{"compound": "alpha-Al2O3", "system": "complex of an O vacancy and substitutional La on the Al site, total magnetic moment 0 μB for q = +2 and 1 μB for q = +1, metastable configuration at q = +1", "method": "r2SCAN meta-GGA", "remark": "such values missed their lab check", "relaxation energy (charge +2, from the geometry of charge +1) [eV]": 1.43, "Huang Rhys factor (charge +2, from the geometry of charge +1)": 25, "effective phonon energy (charge +2, along the +2/+1 configuration coordinate) [meV]": 48, "relaxation energy (charge +1, from the geometry of charge +2) [eV]": 1.41, "Huang Rhys factor (charge +1, from the geometry of charge +2)": 24, "effective phonon energy (charge +1, along the +2/+1 configuration coordinate) [meV]": 49}